{"formula": "GaBP2", "sg": "P-3m1, #164", "xc": "DFT (PBEsol)", "mean atomic volume [A^3/atom]": 14.2}
{"formula": "vanadium nickel silicide (VNiSi)", "sg": "F-43m, #216", "xc": "MACE-MPA-0 (machine-learned potential)", "compression modulus [GPa]": 168}
{"formula": "beta-Ge3N4", "case": "started as P63", "lab value": "a = 8.038, c = 3.074 Å (β); Ge3N4 (phase not stated): density 5.25 g/cm³ (300 K)", "xc": "DFT (PBE)", "mass per unit volume [g/cm3]": 5.054, "mean nearest-neighbor separation [Å]": 1.860, "unit-cell parameter a [Å]": 8.157, "c [Å]": 3.124, "shortest distance between germanium and a neighbouring atom [Å]": 1.858}
{"formula": "Ta3Ni2Al4", "sg": "C222", "xc": "rev-vdW-DF2", "density of states within about 0.2 eV of the Fermi energy [states/eV per atom]": 0.807}
{"formula": "platinum palladium silicide (PtPdSi)", "sg": "P-62m, #189", "xc": "DFT (PBE)", "density of states within about 0.2 eV of the Fermi energy [states/eV per atom]": 0.190, "Voigt–Reuss–Hill shear modulus [GPa]": 52.98, "isotropic Young's modulus in the Voigt–Reuss–Hill (VRH) scheme [GPa]": 145.8, "stiffness matrix element C11 [GPa]": 265.5, "stiffness matrix element C12 [GPa]": 193.3, "stiffness matrix element C13 [GPa]": 164.1}
{"formula": "In2SeS", "case": "free-standing 2D crystal", "xc": "PBEsol+SOC", "remark": "doubtful", "electron affinity χ [eV]": 4.42}
{"formula": "iridium hafnium niobium oxide (IrHf2NbO8)", "sg": "Cmm2, #35", "xc": "MACE-MPA-0 (machine-learned potential)", "remark": "without LO-TO splitting", "highest Γ-point phonon frequency [cm⁻¹]": 700}
{"formula": "GaB4P5", "sg": "Cm, #8", "case": "-1.2% biaxial strain in the (001) plane", "xc": "DFT (PBEsol)", "E_strain [meV per atom]": 4.034, "⟨σ_∥⟩ (tension positive) [GPa]": -4.143}
{"formula": "TiSi3C4", "sg": "P3m1, #156", "xc": "hybrid DFT (HSE06)", "calculated energy band gap [eV]": 1.81}
{"formula": "intermetallic MnCuGa2", "sg": "P4/mmm, #123", "xc": "DFT (PBE)", "net magnetic moment μ [Bohr magnetons per atom]": 0.60}
{"formula": "PbZnSeTe", "sg": "R3m, #160", "xc": "HSE06@PBE", "calculated energy band gap [eV]": 1.15}
{"formula": "GeSi3", "sg": "Pmn21", "xc": "SevenNet-0 (machine-learned potential)", "mean atomic volume [A^3/atom]": 21.3}
{"formula": "CrB-type ThIr", "xc": "DFT (PBEsol)", "compression modulus [GPa]": 148}
{"formula": "Pd2GeSi", "sg": "Pmn21, #31", "case": "-0.75% biaxial strain in the (001) plane", "xc": "DFT (PBEsol)", "mean atomic volume [A^3/atom]": 15.1}
{"formula": "intermetallic Ag3Au2InSn2", "sg": "Pm, #6", "case": "-0.8% uniaxial strain along [001]", "xc": "DFT (PBEsol)", "density of states within about 0.2 eV of the Fermi energy [states/eV per atom]": 0.306, "E_strain [meV per atom]": 0.031, "stress along the uniaxial loading direction (positive for tension) [GPa]": -0.175}
{"formula": "intermetallic Mn6IrPt", "sg": "P-6m2, #187", "case": "+1.5% biaxial strain in the (0001) plane, other dimensions held", "xc": "vdW-DF-C09", "N(E_F) [states/eV per atom]": 0.774}